{"formula": "ordered InGa₀.₅Al₀.₅O₃", "sg": "#187", "case": "at a pressure of 20 GPa", "xc": "DFT-PBEsol", "calculated lowest direct bandgap [eV]": 2.823}
{"formula": "ordered Mg₀.₂Hg₀.₄Zn₀.₄Te", "sg": "#160", "xc": "DFT-HSE06", "calculated VBM–CBM gap [eV]": 1.06}
{"formula": "ordered In₀.₇₅Al₀.₂₅P₀.₅Sb₀.₅", "sg": "#25", "xc": "PET-OMat-S+D3(BJ) (machine-learned potential)", "formation energy from the elements [eV atom⁻¹]": -0.11}
{"formula": "Al₂PBi", "sg": "#122", "case": "-3% [001] uniaxial strain", "xc": "HLE17", "calculated VBM–CBM gap [eV]": 1.32}